Simulation summary

clean NiSi(010) (Pnma setting, b the shortest axis), C atom (in C6H18N3Sn; bonded to 3 H and N; one of 6 alike) of reacted Sn(NMe2)4 (split into C6H18N3Sn (on Ni and Si) and C2H6N (on Si)), adsorbate coverage of 0.44 per nm²
functional: r²SCAN on r²SCAN+rVV10 geometries
remark: the thin slab distorts; the surface is metastable, as it has a lower form; other products may be lower
ground-state partial charge on C from Bader analysis: 0.25 e
q_Bader(C) with the core hole (hole charge included): -0.84 e
gain in QTAIM electron population of the adsorbate due to the core hole (exaggerates the charge transfer): 0.45
CLS_max − CLS_min for C 1s over like atoms (initial state): 0.56 eV

Ru(0001) surface with a monolayer of hydrogen adsorbed at fcc hollow sites, C atom (in C8H22N2Si; bonded to 3 H and C; C-C 1.53 Å) of reacted SiH2(NHtBu)2 (turned into C8H23N2Si (with H from the slab, on Ru)), adsorbate coverage of 0.63 per nm²
functional: r²SCAN on r²SCAN+rVV10 geometries
remark: other products may be lower; the hole is probably overscreened in this small cell
q_Bader(C) with the core hole (hole charge included): -1.11 e
gain in QTAIM electron population of the adsorbate due to the core hole (exaggerates the charge transfer): 0.34

clean (10-10) surface of AlN, C atom (bonded to 3 C) of adsorbed Pt(MeCp)Me3 (with a ligand detached from its metal), adsorbate coverage of 1.08 per nm²
functional: r²SCAN on r²SCAN+rVV10 geometries
remark: partly dissociated, with a bond stretched by over 18%
ground-state partial charge on C from Bader analysis: 0.03 e
q_Bader(C) with the core hole (hole charge included): -1.20 e
gain in QTAIM electron population of the adsorbate due to the core hole (exaggerates the charge transfer): 0.24

HfO2 (amorphous, 6.7 surface F per nm²), C atom (in CHO2; bonded to H and 2 O) of reacted HCOOH (split into CHO2 (on Hf) and H (on O)), adsorbate coverage of 0.84 per nm²
functional: r²SCAN on r²SCAN+rVV10 geometries
remark: one small patch, and a learned potential made the glass; the surface is metastable, as it has a lower form; other products may be lower
ground-state partial charge on C from Bader analysis: 1.67 e